When B2NP (space group P3m1) is calculated with DFT-PBEsol, the lowest optical phonon at the zone centre (negative if imaginary) is 266.6 cm⁻¹.
When Co2Th (space group Fd-3m) is calculated with DFT-r2SCAN, the lowest optical phonon at the zone centre (negative if imaginary) is 104.3 cm⁻¹.
When FeCo2Au4 (space group R-3m) is calculated with PET-OMat-S (machine-learned potential), the lowest optical phonon at the zone centre (negative if imaginary) is 27.72 cm⁻¹.
We ran DFT-r2SCAN on Mg2CdZn3O6 (space group Cm) (-1.5% uniaxial strain along [001]) and found that its lowest optical phonon at the zone centre (negative if imaginary) is 62.16 cm⁻¹, its mean electronic relative permittivity is 3.876 and its long-wavelength refractive index (mean over directions) is 1.969.
We ran PBE+D3(BJ) on Al2SeS (space group P-3m1) (same cell size and shape as Ga2SeS) and found that its lowest optical phonon at the zone centre (negative if imaginary) is 27.96 cm⁻¹.
We ran PET-OMat-S (machine-learned potential) on Hg4MgSe3Te2 (space group R3m) and found that its lowest optical phonon at the zone centre (negative if imaginary) is 15.49 cm⁻¹.
When SnGeSi4N8 (space group Pm) is calculated with GFN1-xTB (tight binding), the lowest optical phonon at the zone centre (negative if imaginary) is 90.62 cm⁻¹.
When MoW2Si6 (space group C222) is calculated with PET-OMAD-S (machine-learned potential), the lowest optical phonon at the zone centre (negative if imaginary) is 144.7 cm⁻¹.
When WO2 (space group P63/mmc) is calculated with optB88-vdW, the lowest optical phonon at the zone centre (negative if imaginary) is -51.23 cm⁻¹.
We ran DFT-r2SCAN on hcp Pd (ε_biax = +1% in the (10-10) plane) and found that its lowest optical phonon at the zone centre (negative if imaginary) is 50.85 cm⁻¹.
When NiCoMnSi (space group F-43m) is calculated with SevenNet-l3i5 (machine-learned potential), the lowest optical phonon at the zone centre (negative if imaginary) is 149.1 cm⁻¹.
We ran rigid-ion Morse (force field) on ZnMgO2 (space group R-3m) (ε_[11-20] = -0.5%, uniaxial) and found that its lowest optical phonon at the zone centre (negative if imaginary) is 122.9 cm⁻¹.
We ran DFT-PBE on CdF2 (space group P42/mnm) and found that its lowest optical phonon at the zone centre (negative if imaginary) is 46.07 cm⁻¹, its mean electronic relative permittivity is 2.582, its long-wavelength refractive index (mean over directions) is 1.607 and its birefringence (extraordinary less ordinary index) is 0.044. Measurements on CdF2 (Fm-3m) find a refractive index of 1.56 (at 589 nm, 298 K). Measurements on CdF2 (fluorite, Fm-3m) find an electronic permittivity of 2.4.
We ran DFT-PBE on cubic perovskite CaRbCl3 and found that its lowest optical phonon at the zone centre (negative if imaginary) is 13.94 cm⁻¹.
We ran DFT-PBEsol on elpasolite Cs2LiYCl6 (space group Fm-3m) (+2% uniaxial strain along [110], other dimensions held) and found that its lowest optical phonon at the zone centre (negative if imaginary) is 34.81 cm⁻¹, its mean electronic relative permittivity is 3.026 and its long-wavelength refractive index (mean over directions) is 1.740. As measured, unstrained Cs2LiYCl6 (Fm-3m) has a refractive index of 1.81 (at 305 nm).
When WSnLi2S6 (space group R3) is calculated with PET-OMat-S (machine-learned potential), the lowest optical phonon at the zone centre (negative if imaginary) is 11.80 cm⁻¹.
We ran PET-OMat-S (machine-learned potential) on AlCuRbN2 (space group P-4m2) and found that its lowest optical phonon at the zone centre (negative if imaginary) is 44.90 cm⁻¹.
We ran SevenNet-0 (machine-learned potential) on Zn4MgO5 (space group I-4m2) and found that its lowest optical phonon at the zone centre (negative if imaginary) is 87.49 cm⁻¹.
When TlZr3 (space group Pm-3n) is calculated with SevenNet-0 (machine-learned potential), the lowest optical phonon at the zone centre (negative if imaginary) is 31.36 cm⁻¹.
We ran PET-MAD-S 1.6 (machine-learned potential) on cubic MgRbF3 and found that its lowest optical phonon at the zone centre (negative if imaginary) is 157.2 cm⁻¹.
We ran PET-OMat-S (machine-learned potential) on Sn4AgAu3 (space group P2/m) and found that its lowest optical phonon at the zone centre (negative if imaginary) is 29.02 cm⁻¹.
We ran DFT-PBE on anatase TiO2 (space group I41/amd) and found that its lowest optical phonon at the zone centre (negative if imaginary) is 119.1 cm⁻¹, its mean electronic relative permittivity is 6.716, its long-wavelength refractive index (mean over directions) is 2.591 and its birefringence (extraordinary less ordinary index) is -0.107. In the lab, TiO2 (I41/amd) shows an electronic permittivity of 6.25 (anatase, at 600 nm), a refractive index of 2.6 (anatase, at 589 nm, single listed index) and a size of the birefringence of 0.073 (anatase, at 589 nm, uniaxial negative).
We ran DFT-PBEsol on In6AlP3Sb4 (space group R3m) (at 0.5 GPa) and found that its lowest optical phonon at the zone centre (negative if imaginary) is 21.71 cm⁻¹.
We ran DFT-PBE on GaInScN3 (space group P3m1) (ε_[1-100] = +0.75%, uniaxial) and found that its lowest optical phonon at the zone centre (negative if imaginary) is 87.86 cm⁻¹.
We ran rVV10 on Ga2TeSe (space group P-6m2) (at 1 GPa) and found that its lowest optical phonon at the zone centre (negative if imaginary) is 23.86 cm⁻¹.
When hexagonal GeO2 is calculated with rigid-ion Morse (force field), the lowest optical phonon at the zone centre (negative if imaginary) is 103.2 cm⁻¹.
When antifluorite K2O is calculated with DFT-PBEsol, the lowest optical phonon at the zone centre (negative if imaginary) is 155.7 cm⁻¹, the mean electronic relative permittivity is 3.204, the long-wavelength refractive index (mean over directions) is 1.790 and the birefringence (extraordinary less ordinary index) is 0.000.
We ran PET-OMat-S (machine-learned potential) on Cd3Pd3Sb2 (space group Pm) and found that its lowest optical phonon at the zone centre (negative if imaginary) is 45.28 cm⁻¹.
When Fe3Mn (space group Pm-3m) is calculated with PET-OMat-S (machine-learned potential), the lowest optical phonon at the zone centre (negative if imaginary) is 185.7 cm⁻¹.
When Hf2SiN4 (space group Cc) is calculated with MACE-MPA-0 (machine-learned potential), the lowest optical phonon at the zone centre (negative if imaginary) is 71.33 cm⁻¹.
When wurtzite SiC is calculated with DFT-PBE, the lowest optical phonon at the zone centre (negative if imaginary) is 257.1 cm⁻¹.
When AlInN2 (space group P3m1) (+1.6% (0001) biaxial strain, out-of-plane dimension fixed) is calculated with DFT-PBEsol, the lowest optical phonon at the zone centre (negative if imaginary) is 147.3 cm⁻¹.